GaAlAs2 [P-4m2, No. 115], +3.6% shear, axes [100] and [001] / DFT-LDA / directionally averaged hole effective mass (harmonic mean): 0.159 m₀ / elastic strain energy: 5.089 meV/atom / shear stress τ: 2.034 GPa
Ga2SiGeO6 [P31m, No. 157], at 12 GPa / TPSS / directionally averaged hole effective mass (harmonic mean): 0.924 m₀